Calculated properties

MACE-MPA-0 (machine-learned potential) predicts that CaTaNbO6 [Cm, monoclinic] has an enthalpy of formation of -3.07 eV atom⁻¹.
r²SCAN+SOC predicts that Ta2SiC [Immm] has a DOS within ~0.2 eV of EF of 0.246 states/eV per atom and a mean magnitude of the group velocity on the Fermi surface of 5.486 10⁵ m/s.
HSE06 gives Mg3ZnSe4 [Cm] an avg. distance from Mg to its 4 NNs of 2.569 Å.
rMS-RPBEl predicts that Hf4SnPbAs6 [I-42m] (on the lattice of Hf4PbGeAs6) has a DOS within ~0.4 eV of EF of 0.378 states/eV per atom.